Calculated properties

Q: What does G0W0@ωB97X-D3(BJ)//ωB97X-D3(BJ) give for gaseous FeF3 (name: iron trifluoride) (remark: not checked against measurements)?
A: The binding energy of occupied level 13 (counted from the highest, with levels of like energy grouped) is 36.9 eV.